First-principles data

Within DD-PBE0 on HSE06 geometries, Au on Si's site in alpha-quartz SiO2 (P3221) (charge +1, spin 1, about C1 symmetry, nucleus: Au with 4 O at 1.87 to 1.89 Å, part of the defect and with the most spin) is found to have an integrated spin magnetization in the atom's Voronoi volume of 0.362 electrons.
Within r²SCAN on HSE06 geometries, interstitial F next to interstitial O in 4H-SiC (P63mc) (4H polytype, charge 0, spin 1/2, about Cs symmetry, nucleus: Si with 4 C at 1.85 to 1.89 Å, 1.85 Å from the atom with the most spin, mean of 2 alike) (remark: this charge is never the stable one) is found to have an integrated spin magnetization in the atom's Voronoi volume of 0.006 electrons.
Within HSE06, the complex formed by a gallium substitutional and a zinc substitutional in Si-I (charge 0, spin 1/2, about Cs symmetry, nucleus: Si with 3 Si at 2.34 to 2.37 Å and 1 Ga at 2.38 Å, 4.53 Å from the atom with the most spin, mean of 2 alike) (remark: probably depends on the cell's size) is found to have an integrated spin magnetization in the atom's Voronoi volume of 0.018 electrons, a l = 0 projected spin population in the atom's PAW sphere of 0.001 electrons and a p-orbital spin population in the atom's PAW sphere of 0.009 electrons.
Within HSE06, Mn on Hf's site in monoclinic HfO2 (P21/c) (charge -1, spin 2, about C1 symmetry, nucleus: Mn with 6 O at 1.88 to 2.26 Å, part of the defect and with the most spin) is found to have an integrated spin magnetization in the atom's Voronoi volume of 3.849 electrons, a l = 0 projected spin population in the atom's PAW sphere of 0.023 electrons, a p-orbital spin population in the atom's PAW sphere of 0.027 electrons and a d contribution to the site's PAW-sphere spin magnetisation of 3.767 electrons.
Within HSE06, the complex formed by a carbon substitutional on nitrogen and a carbon substitutional on nitrogen in β-Si3N4 (charge -1, spin 1/2, on the N site with 3 Si at a mean 1.73 Å and the N site with 3 Si at a mean 1.73 Å, about C3h symmetry, nucleus: Si with 4 N at 1.73 Å, 3.88 Å from the atom with the most spin, mean of 3 alike) (remark: this charge is never the stable one) is found to have an integrated spin magnetization in the atom's Voronoi volume of 0.000 electrons.